Simulation summary

Formula & System & Method & Remark & Result \\
\hline
methylated amorphous SiO$_2$ with 2.8 Si-CH$_3$/nm² and 1.4 OH/nm² (model of SiOCH) & (cyclopentadienyl)trimethoxohafnium adsorbed, 1.45 nm² cell & transition-state theory on HSE06-D3(BJ)//r²SCAN+rVV10 & not checked against measurements; one patch of a glass that a learned potential made; the slab may have a lower form & Arrhenius activation energy E$_a$,des for desorption of the intact molecule, T = 250 °C 1.00 eV; log10 k$_{des}$ (k$_{des}$ in s⁻¹) for desorption of the intact molecule at 150 °C 9.8; log10 k$_{des}$ (k$_{des}$ in s⁻¹) for desorption of the intact molecule at 250 °C 12.1 \\
a-Al$_2$O$_3$ (7.2 OH/nm²) & bis(ethylcyclopentadienyl)ruthenium adsorbed on a full inhibitor layer of butylphosphonic acid (bound by BuPO3H2 + OH* → PC4H10O3* + H2O; 5.4 per nm²), less one molecule per cell,, 1.11 nm² cell & transition-state theory on r²SCAN+rVV10 & not checked against measurements; one patch of a glass that a learned potential made; the reference layer relaxed to a lower form; the slab has a lower form; with estimated vibrations & Arrhenius activation energy E$_a$,des for desorption of the intact molecule, T = 250 °C 0.74 eV; log10 of the prefactor of molecular desorption in s⁻¹ at 250 °C 18.2; log10 k$_{des}$ (k$_{des}$ in s⁻¹) for desorption of the intact molecule at 150 °C 9.4; log10 k$_{des}$ (k$_{des}$ in s⁻¹) for desorption of the intact molecule at 250 °C 11.1; log10 k$_{des}$ (k$_{des}$ in s⁻¹) for desorption of the intact molecule at 350 °C 12.2 \\
amorphous Si$_3$N$_4$ film surface with NH$_2$ and NH site densities of 4.3 and 4.3 nm⁻², respectively & HfCl4 adsorbed on a full inhibitor layer of HCOOH (bound by HCOOH + NH2* → CHO2* + NH3; 4.3 per nm²), 1.16 nm² cell & transition-state theory on HSE06-D3(BJ)//r²SCAN+rVV10 & not checked against measurements; one patch of a glass that a learned potential made; the slab has a lower form; with estimated vibrations & Arrhenius activation energy E$_a$,des for desorption of the intact molecule, T = 250 °C 1.68 eV; log10 k$_{des}$ (k$_{des}$ in s⁻¹) for desorption of the intact molecule at 150 °C -2.9; log10 k$_{des}$ (k$_{des}$ in s⁻¹) for desorption of the intact molecule at 250 °C 0.9; log10 k$_{des}$ (k$_{des}$ in s⁻¹) for desorption of the intact molecule at 350 °C 3.5 \\
bare Mo(110) surface & Mo(C6H6)2 adsorbed on a full inhibitor layer of bis(dimethylamino)dimethylsilane (bound by SiMe2(NMe2)2 → SiC6H17N2* + ½ H2; 2.0 per nm²), 1.54 nm² cell & transition-state theory on rev-vdW-DF2//r²SCAN+rVV10 & not checked against measurements; a structure isn't fully relaxed; with estimated vibrations & Arrhenius activation energy E$_a$,des for desorption of the intact molecule, T = 250 °C 0.46 eV; log10 k$_{des}$ (k$_{des}$ in s⁻¹) for desorption of the intact molecule at 150 °C 10.9; log10 k$_{des}$ (k$_{des}$ in s⁻¹) for desorption of the intact molecule at 250 °C 12.0; log10 k$_{des}$ (k$_{des}$ in s⁻¹) for desorption of the intact molecule at 350 °C 12.7 \\
bare Ru(10-10) & aniline adsorbed, 0.92 nm² cell & transition-state theory on optB88-vdW//r²SCAN+rVV10 & not checked against measurements; its electronic state is in doubt; r2SCAN+rVV10's magnetism here may be an artefact & Arrhenius activation energy E$_a$,des for desorption of the intact molecule, T = 250 °C 2.61 eV; log10 k$_{des}$ (k$_{des}$ in s⁻¹) for desorption of the intact molecule at 150 °C -11.8; log10 k$_{des}$ (k$_{des}$ in s⁻¹) for desorption of the intact molecule at 250 °C -5.8; log10 k$_{des}$ (k$_{des}$ in s⁻¹) for desorption of the intact molecule at 350 °C -1.8; log10 k$_{des}$ (k$_{des}$ in s⁻¹) for desorption of the intact molecule at 450 °C 1.1 \\
bare Cu(111) surface & pentakis(dimethylamido)tantalum adsorbed, 0.88 nm² cell & transition-state theory on r²SCAN+rVV10 & crowded by its periodic images & Arrhenius activation energy E$_a$,des for desorption of the intact molecule, T = 250 °C 1.30 eV; log10 of the prefactor of molecular desorption in s⁻¹ at 250 °C 18.3; log10 k$_{des}$ (k$_{des}$ in s⁻¹) for desorption of the intact molecule at 150 °C 2.8; log10 k$_{des}$ (k$_{des}$ in s⁻¹) for desorption of the intact molecule at 250 °C 5.8; log10 k$_{des}$ (k$_{des}$ in s⁻¹) for desorption of the intact molecule at 350 °C 7.8; log10 k$_{des}$ (k$_{des}$ in s⁻¹) for desorption of the intact molecule at 450 °C 9.2 \\
TiN(100) (clean surface) & dicarbonyl(methylcyclopentadienyl)(nitrosyl)molybdenum adsorbed on a full inhibitor layer of bis(dimethylamino)dimethylsilane (bound by SiMe2(NMe2)2 → SiC4H12N* + C2H6N*; 1.1 per nm²), less one molecule per cell,, 1.78 nm² cell & transition-state theory on rev-vdW-DF2//r²SCAN+rVV10 & not checked against measurements; its electronic state is in doubt; with estimated vibrations & Arrhenius activation energy E$_a$,des for desorption of the intact molecule, T = 250 °C 2.43 eV; log10 k$_{des}$ (k$_{des}$ in s⁻¹) for desorption of the intact molecule at 150 °C -8.5; log10 k$_{des}$ (k$_{des}$ in s⁻¹) for desorption of the intact molecule at 250 °C -2.9; log10 k$_{des}$ (k$_{des}$ in s⁻¹) for desorption of the intact molecule at 350 °C 0.8 \\
bare W(110) & dichlorobis(cyclopentadienyl)hafnium adsorbed on a full inhibitor layer of butanethiol (bound by BuSH → C4H9* + S* + ½ H2; 2.7 per nm²), less one molecule per cell,, 1.48 nm² cell & transition-state theory on rev-vdW-DF2//r²SCAN+rVV10 & not checked against measurements; the inhibitors move aside, over an unknown barrier; with estimated vibrations & Arrhenius activation energy E$_a$,des for desorption of the intact molecule, T = 250 °C 0.89 eV; log10 k$_{des}$ (k$_{des}$ in s⁻¹) for desorption of the intact molecule at 150 °C 8.1; log10 k$_{des}$ (k$_{des}$ in s⁻¹) for desorption of the intact molecule at 250 °C 10.2; log10 k$_{des}$ (k$_{des}$ in s⁻¹) for desorption of the intact molecule at 350 °C 11.6 \\
a-HfO$_2$ (6.7 OH/nm²) & tricarbonyl(trimethylenemethane)ruthenium adsorbed on a full inhibitor layer of butylphosphonic acid (bound by BuPO3H2 + OH* → PC4H10O3* + H2O; 3.3 per nm²), 1.19 nm² cell & transition-state theory on r²SCAN+rVV10 & not checked against measurements; one patch of a glass that a learned potential made; with estimated vibrations & Arrhenius activation energy E$_a$,des for desorption of the intact molecule, T = 250 °C 0.47 eV; log10 of the prefactor of molecular desorption in s⁻¹ at 250 °C 17.6; log10 k$_{des}$ (k$_{des}$ in s⁻¹) for desorption of the intact molecule at 150 °C 11.9; log10 k$_{des}$ (k$_{des}$ in s⁻¹) for desorption of the intact molecule at 250 °C 13.0 \\